{"compound": "a-SiO2 (4.1 OH/nm²)", "system": "(ethylcyclopentadienyl)(pyrrolyl)ruthenium adsorbed on a full inhibitor layer of acetic acid (bound by AcOH + OH* → C2H3O2* + H2O; 3.4 per nm²), less one molecule per cell,, slab cell with a surface area of 1.45 nm²", "method": "transition-state theory on HSE06-D3(BJ)//r2SCAN+rVV10", "remark": "not checked against measurements; one patch of a glass that a learned potential made; the slab has a lower form; with estimated vibrations", "Arrhenius activation energy for molecular desorption (250 °C) [eV]": 1.03, "150 °C rate constant for desorption as the intact molecule, as log10(k/s⁻¹)": 5.7, "250 °C rate constant for desorption as the intact molecule, as log10(k/s⁻¹)": 8.1, "350 °C rate constant for desorption as the intact molecule, as log10(k/s⁻¹)": 9.6}
{"compound": "clean (0001) facet of Ru", "system": "(cyclopentadienyl)tris(dimethylamido)hafnium adsorbed on a full inhibitor layer of N,N-dimethylaniline (bound by PhNMe2 → C8H10N* + ½ H2; 1.9 per nm²), slab cell with a surface area of 1.57 nm²", "method": "transition-state theory on optB88-vdW//r2SCAN+rVV10", "remark": "not checked against measurements; with estimated vibrations", "Arrhenius activation energy for molecular desorption (250 °C) [eV]": 0.83, "150 °C rate constant for desorption as the intact molecule, as log10(k/s⁻¹)": 9.2, "250 °C rate constant for desorption as the intact molecule, as log10(k/s⁻¹)": 11.1, "350 °C rate constant for desorption as the intact molecule, as log10(k/s⁻¹)": 12.4}
{"compound": "bare TiN(100)", "system": "RuO4 adsorbed on a full inhibitor layer of thiophene (bound by thiophene → C4H3S* + ½ H2; 3.9 per nm²), 1.78 nm² cell", "method": "transition-state theory on optB88-vdW//r2SCAN+rVV10", "remark": "not checked against measurements; its electronic state is in doubt; with estimated vibrations", "Arrhenius activation energy for molecular desorption (250 °C) [eV]": 3.58, "150 °C rate constant for desorption as the intact molecule, as log10(k/s⁻¹)": -24.9, "250 °C rate constant for desorption as the intact molecule, as log10(k/s⁻¹)": -16.7, "350 °C rate constant for desorption as the intact molecule, as log10(k/s⁻¹)": -11.2}
{"compound": "a-Ta2O5 (4.7 OH/nm²)", "system": "Mo(C6H6)2 adsorbed, slab cell with a surface area of 1.27 nm²", "method": "transition-state theory on optB88-vdW//r2SCAN+rVV10", "remark": "not checked against measurements; a structure isn't fully relaxed; one patch of a glass that a learned potential made; the slab has a lower form", "Arrhenius activation energy for molecular desorption (250 °C) [eV]": 1.16, "150 °C rate constant for desorption as the intact molecule, as log10(k/s⁻¹)": 3.0, "250 °C rate constant for desorption as the intact molecule, as log10(k/s⁻¹)": 5.7, "350 °C rate constant for desorption as the intact molecule, as log10(k/s⁻¹)": 7.4, "450 °C rate constant for desorption as the intact molecule, as log10(k/s⁻¹)": 8.7}
{"compound": "non-crystalline Si3N4 with 4.3 surface NH2 and 4.3 surface NH per square nanometer", "system": "trichloro(cyclopentadienyl)hafnium adsorbed on a full inhibitor layer of acetylacetone (enol) (bound by Hacac + NH2* → C5H7O2* + NH3; 3.4 per nm²), less one molecule per cell,, slab cell with a surface area of 1.16 nm²", "method": "transition-state theory on rev-vdW-DF2//r2SCAN+rVV10", "remark": "not checked against measurements; one patch of a glass that a learned potential made; the slab has a lower form; with estimated vibrations", "Arrhenius activation energy for molecular desorption (250 °C) [eV]": 0.89, "150 °C rate constant for desorption as the intact molecule, as log10(k/s⁻¹)": 10.0, "250 °C rate constant for desorption as the intact molecule, as log10(k/s⁻¹)": 12.1}
{"compound": "clean (111) facet of Cu", "system": "tricarbonyl(2,3-dimethylbutadiene)ruthenium adsorbed on a full inhibitor layer of ethanol (bound by EtOH → C2H5O* + ½ H2; 4.7 per nm²), less one molecule per cell,, slab cell with a surface area of 1.48 nm²", "method": "transition-state theory on optB88-vdW//r2SCAN+rVV10", "remark": "not checked against measurements; with estimated vibrations", "Arrhenius activation energy for molecular desorption (250 °C) [eV]": 0.72, "150 °C rate constant for desorption as the intact molecule, as log10(k/s⁻¹)": 9.8, "250 °C rate constant for desorption as the intact molecule, as log10(k/s⁻¹)": 11.5, "350 °C rate constant for desorption as the intact molecule, as log10(k/s⁻¹)": 12.6}
{"compound": "amorphous HfO2 with 6.7 OH per nm²", "system": "dichlorobis(cyclopentadienyl)hafnium adsorbed on a full inhibitor layer of bis(dimethylamino)dimethylsilane (bound by SiMe2(NMe2)2 + H* → SiC4H12N* + C2H7N; 1.7 per nm²), 1.19 nm² cell", "method": "transition-state theory on ωB97M-V//r2SCAN+rVV10", "remark": "not checked against measurements; one patch of a glass that a learned potential made; with estimated vibrations", "Arrhenius activation energy for molecular desorption (250 °C) [eV]": 0.67, "150 °C rate constant for desorption as the intact molecule, as log10(k/s⁻¹)": 9.6, "250 °C rate constant for desorption as the intact molecule, as log10(k/s⁻¹)": 11.2, "350 °C rate constant for desorption as the intact molecule, as log10(k/s⁻¹)": 12.2}
{"compound": "a-Al2O3 (7.2 OH/nm²)", "system": "Mo(CO)6 adsorbed on a full inhibitor layer of (dimethylamino)dimethyl(octyl)silane (bound by SiMe2(nOct)(NMe2) + H* → SiC10H23* + C2H7N; 2.7 per nm²), slab cell with a surface area of 1.11 nm²", "method": "transition-state theory on HSE06-D3(BJ)//r2SCAN+rVV10", "remark": "not checked against measurements; one patch of a glass that a learned potential made; the slab has a lower form; with estimated vibrations", "Arrhenius activation energy for molecular desorption (250 °C) [eV]": 0.72, "150 °C rate constant for desorption as the intact molecule, as log10(k/s⁻¹)": 7.8, "250 °C rate constant for desorption as the intact molecule, as log10(k/s⁻¹)": 9.5, "350 °C rate constant for desorption as the intact molecule, as log10(k/s⁻¹)": 10.6}
{"compound": "clean C54-TiSi2(001) surface", "system": "MoO2Cl2 adsorbed on a full inhibitor layer of ethanol (bound by EtOH → C2H5O* + H*; 5.1 per nm²), less one molecule per cell,, slab cell with a surface area of 1.57 nm²", "method": "transition-state theory on r2SCAN+rVV10", "remark": "not checked against measurements; the slab has a lower form; with estimated vibrations", "Arrhenius activation energy for molecular desorption (400 °C) [eV]": 1.72, "log10 of the pre-exponential for desorption of the adsorbed molecule without reaction, in s⁻¹, at 400 °C": 17.9, "250 °C rate constant for desorption as the intact molecule, as log10(k/s⁻¹)": 1.3, "400 °C rate constant for desorption as the intact molecule, as log10(k/s⁻¹)": 5.0, "550 °C rate constant for desorption as the intact molecule, as log10(k/s⁻¹)": 7.3}
{"compound": "clean (110) facet of Mo", "system": "hexafluoroacetylacetone (enol) adsorbed, slab cell with a surface area of 1.12 nm²", "method": "transition-state theory on r2SCAN+rVV10", "Arrhenius activation energy for molecular desorption (250 °C) [eV]": 3.62, "log10 of the pre-exponential for desorption of the adsorbed molecule without reaction, in s⁻¹, at 250 °C": 19.5, "150 °C rate constant for desorption as the intact molecule, as log10(k/s⁻¹)": -23.7, "250 °C rate constant for desorption as the intact molecule, as log10(k/s⁻¹)": -15.4, "350 °C rate constant for desorption as the intact molecule, as log10(k/s⁻¹)": -9.8, "450 °C rate constant for desorption as the intact molecule, as log10(k/s⁻¹)": -5.8}
{"compound": "a-TiO2 (4.1 OH/nm²)", "system": "MoO2Cl2 adsorbed on a full inhibitor layer of acetylacetone (enol) (bound by Hacac + OH* → C5H7O2* + H2O; 2.0 per nm²), less one molecule per cell,, slab cell with a surface area of 1.46 nm²", "method": "transition-state theory on r2SCAN+rVV10", "remark": "not checked against measurements; a better pose may have been missed; one patch of a glass that a learned potential made; with estimated vibrations", "Arrhenius activation energy for molecular desorption (400 °C) [eV]": 1.12, "log10 of the pre-exponential for desorption of the adsorbed molecule without reaction, in s⁻¹, at 400 °C": 17.2, "250 °C rate constant for desorption as the intact molecule, as log10(k/s⁻¹)": 6.3, "400 °C rate constant for desorption as the intact molecule, as log10(k/s⁻¹)": 8.8, "550 °C rate constant for desorption as the intact molecule, as log10(k/s⁻¹)": 10.3}
{"compound": "clean (110) facet of W", "system": "tetraisopropoxohafnium adsorbed on a full inhibitor layer of acetylacetone (enol) (bound by Hacac → C5H7O2* + ½ H2; 2.7 per nm²), slab cell with a surface area of 1.48 nm²", "method": "transition-state theory on r2SCAN+rVV10", "remark": "not checked against measurements; with estimated vibrations", "Arrhenius activation energy for molecular desorption (250 °C) [eV]": 0.81, "log10 of the pre-exponential for desorption of the adsorbed molecule without reaction, in s⁻¹, at 250 °C": 19.9, "150 °C rate constant for desorption as the intact molecule, as log10(k/s⁻¹)": 10.2, "250 °C rate constant for desorption as the intact molecule, as log10(k/s⁻¹)": 12.1}
{"compound": "bare Si(100) slab with buckled Si–Si dimers in p(2×2) periodicity", "system": "(tert-butyl)phosphine adsorbed, slab cell with a surface area of 1.18 nm²", "method": "transition-state theory on rev-vdW-DF2//r2SCAN+rVV10", "remark": "this method missed its lab check on desorption", "Arrhenius activation energy for molecular desorption (250 °C) [eV]": 1.48, "150 °C rate constant for desorption as the intact molecule, as log10(k/s⁻¹)": -0.4, "250 °C rate constant for desorption as the intact molecule, as log10(k/s⁻¹)": 3.0, "350 °C rate constant for desorption as the intact molecule, as log10(k/s⁻¹)": 5.3, "450 °C rate constant for desorption as the intact molecule, as log10(k/s⁻¹)": 6.9}